First-principles data

rev-vdW-DF2 gives the reaction Hf(N(CH3)2)3* → Hf(N(CH3)2)2* + N(CH3)2* on Si-terminated HfSi(210) (axes b < c < a) (remark: the saddle has no imaginary mode on a rigid slab) a Hf-N distance in the transition state (breaking bond) of 3.79 Å, a net Bader charge on the adsorbate in the transition state of -0.14 e and a zero-point correction to the forward barrier of -0.05 eV.